Calculated properties

Crystal  Symmetry  Case  Functional  Remark  Energy of substitution [eV]
HfNb2TiO8  Pm, no. 6  Se_O defect (site 4 of 8), 1 in 16  LDA  doubtful: it includes the strain energy of another functional's geometry  4.0
Ti2GaN  P63/mmc  W substituting for Ti, 1 in 16  r2SCAN  -  2.4
AgCN4H4  P-1  Hg substituting for Ag, 1 in 4  r2SCAN+D3(BJ)  -  0.9
B3 BeSe  -  Ag substituting for Be, 1 in 27  PET-OMat-S (machine-learned potential)  -  2.2
vacancy-ordered double perovskite Cs2TeBr6  -  I_Br defect, 1 in 24  PET-OMAD-S+D3(BJ) (machine-learned potential)  -  0.3
ordered Hg0.5Zn0.5S  P-4m2, no. 115  Cd_Hg defect, 1 in 8  HSE06  doubtful: it includes the strain energy of another functional's geometry  -1.1
Nb2C  P-3m1, no. 164  Mn_Nb defect, 1 in 18  LDA  doubtful: it includes the strain energy of another functional's geometry  1.6
Fe13Ge3  Pm-3m, no. 221  Cd_Ge defect, 1 in 6  PBEsol  -  2.3
chalcopyrite CuGaS2  I-42d  Se substituting for S, 1 in 16  PBEsol  -  0.4
MgNbIrNi  F-43m, no. 216  Ru_Ir defect, 1 in 8  r2SCAN  -  0.7
Cu9Sn2Sb  C2/m, no. 12  Zn_Cu defect (site 1 of 4), 1 in 36  PET-OMat-S (machine-learned potential)  -  0.2
Sr5CaO6  C2/m, no. 12  P_O defect (site 2 of 2), 1 in 24  r2SCAN+D3(BJ)  -  6.7